DFT results

r2SCAN run on Pd3AgPt8Ge4 (Cm, no. 8) finished: average nearest-neighbor distance around Pd (CN = 13) = 2.860 angstrom, average nearest-neighbor distance around Ag (CN = 13) = 2.887 angstrom
r2SCAN run on Cu8Au5Pd (Cmmm, no. 65) finished: average nearest-neighbor distance around Pd (CN = 13) = 2.745 angstrom